Simulation summary

r2SCAN predicts that simple cubic phosphorus (at 5 GPa) has a density of states within about 0.2 eV of the Fermi level of 0.278 states/eV per atom and a mean Fermi velocity of 16.84 10⁵ m/s. LDA predicts that Co₂Ni₃Mo (space group P-6m2) has a calculated band gap of 0.0 eV.